Computed values

PBEsol at r2SCAN's lattice gives the C_O–H_i complex in low quartz (SiO2) (q = -1, point group C1) a C-H bond distance at the defect site of 1.097 angstrom.
r2SCAN+rVV10 predicts that a C atom (bonded to 2 H and 2 C) of intact adsorbed EtCOOH on CoSi2(111) without adsorbates, its outer trilayer consisting of one Co plane between two Si planes (at a coverage of 0.91/nm²) (remark: at best metastable, as a reacted form is lower) has a length of the C–H bond of 1.10 angstrom, a shortest C–C bond length of 1.49 angstrom, a maximum bond distance r_max(C–C) of 1.52 angstrom and a vertical distance above the highest heavy atom of the adsorbate-free surface of 4.1 angstrom.